Computed values

wurtzite InSb
functional: r2SCAN+rVV10
percent change in lattice parameter a per 1% change in volume: 0.34
percent c-axis strain at 1% volumetric strain: 0.32

trigonal SrNbVO₆ (P3, No. 143), holes
functional: HSE06 + SOC
Seebeck coefficient S at T = 900 K and doping concentration 1e+18 cm⁻³: 896 μV K⁻¹
Seebeck coefficient S at T = 900 K and doping concentration 1e+19 cm⁻³: 698 μV K⁻¹
Seebeck coefficient S at T = 900 K and doping concentration 1e+20 cm⁻³: 500 μV K⁻¹
Seebeck coefficient S at T = 900 K and doping concentration 1e+21 cm⁻³: 301 μV K⁻¹

rhombohedral Cs₄CdNi₃F₁₂ (R-3m, No. 166), temperature: 300 K
functional: r2SCAN+U
lattice thermal conductivity κ_L of an individual 100 nm crystallite along the a axis: 1.2 W/(m·K)
phonon thermal conductivity in the b direction inside one 100 nm grain: 1.2 W/(m·K)
lattice contribution to the thermal conductivity along c within one grain of size 100 nm: 1.6 W/(m·K)

monoclinic Ga₇BN₈ (Cm, No. 8)
functional: DFT (r2SCAN)
remark: signs depend on the cell's orientation
piezoelectric stress coefficient e11: -0.63 C m⁻²
piezoelectric stress coefficient e12: 0.29 C m⁻²
piezoelectric stress coefficient e13: 0.33 C m⁻²
piezoelectric stress coefficient e15: 0.01 C m⁻²
piezoelectric stress coefficient e24: 0.39 C m⁻²
piezoelectric stress coefficient e26: 0.09 C m⁻²

layered perovskite KLaTiO₄
functional: DFT (r2SCAN)
remark: without LO-TO splitting
ω_max(Γ): 880 cm^-1

CuAu-I-type MnPt, temperature: 300 K
functional: DFT (r2SCAN)
remark: metallic, and in good metals electrons carry most of the heat; the lattice part leaves out scattering by electrons, so may be too high
carrier thermal conductivity LσT at 300 K calculated with PBEsol: 67 W/(m·K)
a-axis phonon thermal conductivity κ_ph: 11 W/(m·K)
lattice contribution to the b-axis thermal conductivity: 11 W/(m·K)
lattice thermal conductivity along the c axis: 11 W/(m·K)

rhombohedral ordered Mg₀.₅Cd₀.₅Te (R3m, No. 160), Mg 2p core level, reference: magnesium, in space group 194
functional: DFT (r2SCAN)
E_B measured from E_VBM: 49.85 eV
BE shift: 0.35 eV
initial-state contribution to the binding energy shift: -0.64 eV
final-state relaxation component of ΔBE: 0.99 eV

trigonal Ta₁₀Ga₆N (P-31m, No. 162)
functional: DFT (r2SCAN)
mean onsite force constant of the tantalum atoms: 233 N/m
mean onsite force constant of the gallium atoms: 197 N/m
mean onsite force constant of the nitrogen atoms: 186 N/m

Ba2Ag2ThSe5 (C2/m), at 300 K
functional: r2SCAN+rVV10
lattice thermal conductivity κ_L of an individual 100 nm crystallite along the a axis: 0.64 W/(m·K)
phonon thermal conductivity in the b direction inside one 100 nm grain: 1.2 W/(m·K)
lattice contribution to the thermal conductivity along c within one grain of size 100 nm: 0.46 W/(m·K)

ZnFeO(PO4) (Cc)
functional: r2SCAN+U and HSE06
second-order elastic constant C11: 157 GPa
second-order elastic constant C12: 88.7 GPa
second-order elastic constant C13: 81.7 GPa
second-order elastic constant C22: 319 GPa
second-order elastic constant C23: 122 GPa
second-order elastic constant C33: 169 GPa

Ca2InSbO6 (P21/c)
functional: DFT (r2SCAN)
highest polar longitudinal optical phonon frequency: 726 cm^-1

monoclinic Ca₅(BO₃)₃F (Cm, No. 8), CB electrons
functional: r2SCAN + SOC
Seebeck coefficient S at T = 300 K and doping concentration 1e+18 cm⁻³: -429 μV K⁻¹
Seebeck coefficient S at T = 300 K and doping concentration 1e+19 cm⁻³: -236 μV K⁻¹
Seebeck coefficient S at T = 300 K and doping concentration 1e+20 cm⁻³: -82 μV K⁻¹
Seebeck coefficient S at T = 300 K and doping concentration 1e+21 cm⁻³: -16 μV K⁻¹

trigonal KNaThF₆ (P-3, No. 147), CB electrons
functional: r2SCAN + SOC
remark: The electrons are so heavy that they may hop rather than move in bands, which the calculation assumes
Seebeck coefficient S at T = 900 K and doping concentration 1e+18 cm⁻³: -854 μV K⁻¹
Seebeck coefficient S at T = 900 K and doping concentration 1e+19 cm⁻³: -656 μV K⁻¹
Seebeck coefficient S at T = 900 K and doping concentration 1e+20 cm⁻³: -457 μV K⁻¹
Seebeck coefficient S at T = 900 K and doping concentration 1e+21 cm⁻³: -258 μV K⁻¹

monoclinic NiV₂O₆ (C2/m, No. 12), temperature: 300 K
functional: r2SCAN+U
cubic anharmonic force as a percentage of the harmonic force at classical thermal displacements: 15
4ph percentage of the scattering rate of heat-carrying modes: 9
wave-like tunneling share of κ_L in percent: 9

monoclinic CaMg₃Si₄O₁₂ (C2, No. 5), holes
functional: r2SCAN + SOC
Seebeck coefficient S at T = 300 K and doping concentration 1e+18 cm⁻³: 755 μV K⁻¹
Seebeck coefficient S at T = 300 K and doping concentration 1e+19 cm⁻³: 557 μV K⁻¹
Seebeck coefficient S at T = 300 K and doping concentration 1e+20 cm⁻³: 359 μV K⁻¹
Seebeck coefficient S at T = 300 K and doping concentration 1e+21 cm⁻³: 164 μV K⁻¹

Na3RuH7 (P42/mnm)
functional: DFT (r2SCAN)
percent change in lattice parameter a per 1% change in volume: 0.34
percent c-axis strain at 1% volumetric strain: 0.33